rhombohedral Sc3Al2N5 (scandium aluminum nitride) in R-3m, No. 166, +3% equibiaxial strain in (0001) by hybrid DFT (HSE06) => ε_⊥ (normal to the (0001) plane) -1.043 %
rhombohedral ScCd3AlO6 (scandium cadmium aluminum oxide) in R3m, No. 160 by DFT (r2SCAN) => calculated direct band gap 1.193 eV
tetragonal Mg3Cd2Se5 (magnesium cadmium selenide) in I-4m2, No. 119 by DFT (r2SCAN) => volume per atom 27.3 Å³ per atom
tetragonal TiAs (titanium arsenide) in P4/nmm, No. 129 by PET-MAD-S 1.6 (machine-learned potential) (remark: doubtful) => volume per atom 17.4 Å³ per atom
cubic ZrMoZn4 intermetallic in F-43m, No. 216, +1% equibiaxial strain in (111) by LAK => average DOS within approximately ±0.2 eV of the Fermi level 0.405 states/eV per atom
tetragonal WRuCu2 intermetallic in I4/mmm, No. 139 by MACE-MPA-0 (machine-learned potential) => volume per atom 13.5 Å³ per atom
tetragonal BeZnO2 (beryllium zinc oxide) in I-42d, No. 122, +1.5% equibiaxial strain in (100) by HSE06+BSE => n(589 nm) with excitonic effects 1.965
tetragonal AsTaO4 in I41/a, No. 88 by DFT (PBEsol) => volume per atom 10.9 Å³ per atom
rhombohedral CsRhTe2 (cesium rhodium telluride) in R-3m, No. 166 by BEEF-vdW => formation energy per atom -0.58 eV/atom
LaCN2F in Cmcm by DFT (PBEsol) => volume per atom 12.9 Å³ per atom
rhombohedral Ba2LaRuO6 (barium lanthanum ruthenium oxide) in R-3, No. 148, -1.5% equibiaxial strain in (0001) by hybrid DFT (HSE06) (remark: not the ground state) => ε_⊥ (normal to the (0001) plane) 2.051 %
trigonal AlSnSe3 (aluminum tin selenide) in P-31m, No. 162 by HSE12s => calculated direct band gap 1.576 eV
AgSbSn in Amm2 by HISS => average DOS within approximately ±0.2 eV of the Fermi level 0.278 states/eV per atom, average v_F 11.66 10⁵ m/s
orthorhombic NbMo2Si6 (niobium molybdenum silicide) in C222, No. 21 by PET-MAD-S 1.6 (machine-learned potential) (remark: without LO-TO splitting) => top zone-centre optical mode 413 cm^-1
ScGa2 in P6/mmm by DFT (PBEsol) => average DOS within approximately ±0.2 eV of the Fermi level 0.401 states/eV per atom, average v_F 5.570 10⁵ m/s, Drude plasma energy ħω_p averaged over directions 4.761 eV, bare in-plane plasma frequency ω_p,ab 4.183 eV, c-axis Drude plasma frequency 5.746 eV, direction-averaged ρλ 14.18 10⁻¹⁶ Ω m²
CdHfN2 in R-3m, -1.6% biaxial strain in the (0001) plane by DFT (r2SCAN) => ε_⊥ (normal to the (0001) plane) 1.079 %
monoclinic BaSr3Sn2S8 (barium strontium tin sulfide) in C2, No. 5 by DFT (PBEsol) => polycrystalline P-wave velocity 3.666 km s⁻¹, polycrystalline shear wave velocity 2.045 km s⁻¹, Debye temperature from elastic constants 224.8 K
monoclinic Bi2Sb2SeSTe4 in P2/m, No. 10 by rVV10 => formation energy per atom -0.25 eV/atom
Hf2SiB6 in P6/mmm by DFT (r2SCAN) => average DOS within approximately ±0.2 eV of the Fermi level 0.184 states/eV per atom
monoclinic MgCd2HgS4 (magnesium cadmium mercury sulfide) in Pm, No. 6, +2.4% [001] uniaxial strain, lateral dimensions fixed by DFT (r2SCAN) => lowest zone-center optical phonon frequency (negative if imaginary) 29.70 cm^-1, average high-frequency dielectric constant 5.492, mean long-wavelength refractive index 2.344
trigonal InGaPSb in P3m1, No. 156, sheared by +4.5% between the [0001] and [1-100] axes by hybrid DFT (HSE06) => lowest zone-center optical phonon frequency (negative if imaginary) 48.78 cm^-1
orthorhombic Ta2NbWMo2 intermetallic in Cmmm, No. 65 by HSE12s => calculated band-gap energy 0.00 eV
trigonal GeZr4S3Se7 in P3m1, No. 156 by HSE12s => calculated band-gap energy 0.28 eV
In3YSb2S6 in Cm by DFT (PBEsol) => volume per atom 24.8 Å³ per atom
triclinic Al4S2TeSe3 in P1, No. 1 by SCAN+rVV10 => volume per atom 25.1 Å³ per atom
tetragonal CdPbP2 (cadmium lead phosphide) in I-42d, No. 122 by DFT (LDA) => incompressibility 62 GPa
tetragonal PtLiZn intermetallic in I4mm, No. 107 by DFT (PBEsol) => ρλ figure of merit for basal-plane transport 14.70 10⁻¹⁶ Ω m², c-axis resistivity scaling figure of merit (ρ_0λ) 9.806 10⁻¹⁶ Ω m²
rhombohedral Co4P4Se3S in R3, No. 146 by DFT (PBEsol) => incompressibility 164 GPa
cubic HfPtSi (hafnium platinum silicide) in F-43m, No. 216 by DFT (PBEsol) => ε(0) 19.1
Zn4OS3 in P-43m by DFT (PBEsol) => formation energy per atom -0.91 eV/atom
InAlSb2 in P-4m2, +1.6% biaxial strain in the (001) plane by DFT (PBEsol) (remark: without LO-TO splitting) => top zone-centre optical mode 308 cm^-1
tetragonal RhZn2Ga intermetallic in P4/mmm, No. 123 by PET-MAD-S 1.6 (machine-learned potential) => polycrystalline shear modulus in the Voigt-Reuss-Hill approximation 42.41 GPa, E_Hill 114.6 GPa, C11 159.8 GPa, C12 125.4 GPa, C13 107.5 GPa, C33 160.6 GPa